Task: estimate the DD-r2SCANH with spin-orbit coupling result for CsGaS2-mC16.
Answer: offset of the lowest direct gap above the band gap computed with DD-r²SCANH 0.01 eV

Q: What does DFT-r2SCAN give for ScTi2N2 (R-3m)?
A: The ω_max(Γ) without LO-TO splitting is 542 cm⁻¹, the frequency of the lowest-lying optical mode is 148 cm⁻¹ and the rms vibrational wavenumber is 359 cm⁻¹.

Q: What does r2SCAN, for the best-conducting or the mean polarisation give for Y2ScGe2 (P4/mbm) (remark: above a zero of ε1 at 0.68 eV that is too damped to count)?
A: The lowest plasmon energy ħω_p (highest-conductivity or averaged polarization) is 15.30 eV.

Q: What does DFT-HSE06 give for BaCa2MgSi2O8 (P-3)?
A: The theoretical Eg^dir is 7.07 eV and the theoretical band gap including spin-orbit coupling is 6.95 eV.

Q: What does phonons alone in r2SCAN, at 300 K give for Ti3TcRh2 (P-3m1) (spin-orbit: if heavy)?
A: The phonon contribution to the electrical resistivity at 300 K is 25.74 μΩ·cm and the electronic mean free path ℓ at T = 300 K from r²SCAN, with any spin–orbit coupling correction included is 6.6 nm.

Q: What does DFT-r2SCAN give for GaTaN2 (P6_3/mmc)?
A: The net magnetization is 0.00 Bohr magnetons per atom.

Task: estimate the DFT-r2SCAN result for a CaGe(010) slab (Cmcm).
Answer: electron work function 1.99 eV

Q: What does DFT-r2SCAN give for Sc5Bi4Se (I4/mmm)?
A: The shear modulus is 39 GPa and the E is 97 GPa.

Q: What does DFT-r2SCAN give for Li6Hg3Tl (P2_1/m)?
A: The volume per atom is 18.0 Å3/atom.

Q: What does DFT-r2SCAN give for La2PdAl4Ge2 (I4/mmm)?
A: The theoretical density is 5.60 g cm⁻³, the E_compound − E_competing phases is 37 meV per atom, the cohesive energy is 4.52 eV atom⁻¹ and the total DOS at the Fermi energy is 0.46 per eV per atom.

Q: What does DFT-r2SCAN give for Ni2MnAl (Fm-3m)?
A: The theoretical density is 6.91 g cm⁻³, the E_compound − E_competing phases is -14 meV per atom, the cohesive energy is 4.53 eV atom⁻¹ and the total DOS at the Fermi energy is 0.77 per eV per atom.

Task: estimate the BSE on r2SCAN result for tungsten(IV) chloride (WCl4) (C2/m) (element: Cl, site: Cl2).
Answer: BSE core-exciton binding energy of the first Cl K-edge peak -0.5 eV and X-ray linear dichroism (XLD) at the chlorine K edge 0.42 Mb

Q: What does r2SCAN+rVV10 give for Bi3OTe3 (P63/m)?
A: The theoretical density is 7.51 g cm⁻³, the E_compound − E_competing phases is 133 meV per atom, the cohesive energy is 2.96 eV atom⁻¹ and the total DOS at the Fermi energy is 0.17 per eV per atom.

Task: estimate the DFT-r2SCAN result for the (001) surface of HfMn3Pd12 (P4/mmm).
Answer: surface energy σ 1.61 J/m^2

Task: estimate the DFT-HSE06 result for Bi4Ta2O11 (P-1).
Answer: volume per atom 14.7 Å3/atom

Task: estimate the DFT-r2SCAN result for Ba2CdTeO6 (R-3).
Answer: volume per atom 14.7 Å3/atom